First-principles data

Cs2RbKH4 (space group P4/mmm)
functional: PBEsol
remark: doubtful: the cell and its end members may not have kept one structure
energy of mixing from Rb3KH4 and Cs3KH4 in the Pm-3m structure: 7.051 meV/atom